First-principles data

According to VASP (PBE+U), Ag(100)|MgO|NiO at −0.6% strain has a Φ of 3.68 eV, an ordering energy E$_{ord}$ of 48.3 meV and a work of separation W$_{sep}$ of 0.346 J m-2.

According to VASP (PBE+U), Au(100)|NiO|NiO|MgO at +0.6% strain has a Φ of 3.33 eV, an ordering energy E$_{ord}$ of 48.0 meV and a work of separation W$_{sep}$ of 0.389 J m-2.

At the VASP (PBE+U) level, Pd(100)|MgO|NiO|MgO at −0.7% strain shows a Φ of 3.49 eV, an ordering energy E$_{ord}$ of 80.6 meV, a 2D stress of the film of -22.9 N/m and a work of separation W$_{sep}$ of 0.678 J m-2.

At the DFT code (r2SCAN) level, Ag(100)|NiO|NiO|NiO at +0.7% strain shows a Φ of 3.82 eV, an ordering energy E$_{ord}$ of 127 meV, a 2D stress of the film of 7.07 N/m and a work of separation W$_{sep}$ of 0.980 J m-2.